DFT results

With r2SCAN meta-GGA, we obtain for monoclinic Pt6SiGe3 (C2/m) a unit-cell parameter a of 12.30 Å, a unit cell dimension b of 3.373 Å, a c lattice constant of 7.641 Å, a density of 14.84 g/cm³, a mean distance to the closest neighbouring atom of 2.556 Å and an angle between the a and c axes of the conventional cell of 90.32 deg. Calculations on tetragonal ZnNa2SiSe4 (I-42m) with HSE06 hybrid DFT yield a calculated direct gap E_g,dir of 3.046 eV. With evGW0@r2SCAN, we obtain for monoclinic InTlCs2Te2 (Pm) a calculated E_g of 2.0 eV. With HLE17, we obtain for SnRhNb half-Heusler a calculated direct gap E_g,dir of 0.545 eV.